TiTa2NbS8 (P2/m) by r2SCAN+D3(BJ) => N(E) within ~0.4 eV of E_F 0.471 states/eV per atom
CaCu2O3 (Pmmn), -1.5% uniaxial strain along [100] by HISS => N(E) within ~0.4 eV of E_F 0.190 states/eV per atom, energy relative to the unstrained structure 1.580 meV/atom, uniaxial stress (tension positive) -2.572 GPa
CdAuSb (#198) by r2SCAN meta-GGA => N(E) within ~0.4 eV of E_F 0.387 states/eV per atom
IrPt9Mg2 (#123) by r2SCAN+rVV10 => N(E) within ~0.4 eV of E_F 0.815 states/eV per atom, spin polarization ratio near the Fermi energy 0.15 %
Ti6MoCu (Cmmm) by r2SCAN meta-GGA => N(E) within ~0.4 eV of E_F 1.256 states/eV per atom, E − E(I4/mmm ordering) 1.540 meV/atom
SrCa3Pt2Pd (R3m), R3m order with 25% unlike pairs by HISS => N(E) within ~0.4 eV of E_F 0.270 states/eV per atom
C18H12N2Se2 (#2) by DFT-LDA => N(E) within ~0.4 eV of E_F 0.060 states/eV per atom
InCu3AuAg (#156) by OFR2 => N(E) within ~0.4 eV of E_F 0.299 states/eV per atom
Pt2Co3Ni2Al7 (P2/m), +4.5% shear strain between [010] and [100] by PBEsol+SOC => N(E) within ~0.4 eV of E_F 0.519 states/eV per atom, maximum atom-resolved spin moment 0.526 μB, maximum absolute site-resolved orbital moment m_orb 0.021 μB
Zr2IrCo (R-3m), +2.25% shear strain between [110] and [001] by GGA-PBEsol => N(E) within ~0.4 eV of E_F 0.758 states/eV per atom, maximum atom-resolved spin moment 1.125 μB, energy relative to the unstrained structure 1.550 meV/atom, shear stress σ_s 1.289 GPa
Fe4ZrHf3 (#123) by GGA-PBEsol => N(E) within ~0.4 eV of E_F 0.616 states/eV per atom
CoZrSi (#62), (100) biaxial strain, ε = +3% by r2SCAN+SOC => N(E) within ~0.4 eV of E_F 0.703 states/eV per atom
Hf2CN (#123) by GGA-PBEsol => N(E) within ~0.4 eV of E_F 0.207 states/eV per atom, E − E(Pmm2 ordering) -1.468 meV/atom
WMnZr10 (#2) by HSE06 hybrid DFT => N(E) within ~0.4 eV of E_F 0.933 states/eV per atom
Pb4Sn5Si3 (#156), (11-20) biaxial strain, ε = +3% by BEEF-vdW => N(E) within ~0.4 eV of E_F 0.285 states/eV per atom
La8P4Se2S (#12), -2.4% [010] uniaxial strain, lateral dimensions fixed by r2SCAN meta-GGA => N(E) within ~0.4 eV of E_F 0.539 states/eV per atom, energy relative to the unstrained structure 8.751 meV/atom, uniaxial stress (tension positive) -4.189 GPa
PtCoMnMg (#111), (100) biaxial strain, ε = +2% by r2SCAN meta-GGA => N(E) within ~0.4 eV of E_F 0.629 states/eV per atom, spin polarization ratio near the Fermi energy -40.42 %, maximum atom-resolved spin moment 3.773 μB, energy relative to the unstrained structure 4.786 meV/atom, average in-plane stress (tensile positive) 2.794 GPa
Cu6Pd2Sn3Sb (Pmm2) by GGA-PBEsol => N(E) within ~0.4 eV of E_F 0.402 states/eV per atom
GaAl2Zn3Au3Hf3 (#2) by r2SCAN+SOC => N(E) within ~0.4 eV of E_F 0.418 states/eV per atom
AlIn5P3Sb3 (#38) by r2SCAN+rVV10 => N(E) within ~0.4 eV of E_F 0.341 states/eV per atom
Hf6Co4Cu5Au (Amm2), -2.4% uniaxial strain along [001], other dimensions held by r2SCAN+rVV10 => N(E) within ~0.4 eV of E_F 0.687 states/eV per atom, energy relative to the unstrained structure 6.608 meV/atom, uniaxial stress (tension positive) -5.689 GPa
In5AlP4Bi2 (#156) by DFT-LDA => N(E) within ~0.4 eV of E_F 0.160 states/eV per atom
TiTa2HfO8 (#10) by PBEsol+SOC => N(E) within ~0.4 eV of E_F 0.414 states/eV per atom, maximum atom-resolved spin moment 0.813 μB, maximum absolute site-resolved orbital moment m_orb 0.046 μB
Ru6PdPtSi4 (#6) by HSE06 hybrid DFT => N(E) within ~0.4 eV of E_F 0.463 states/eV per atom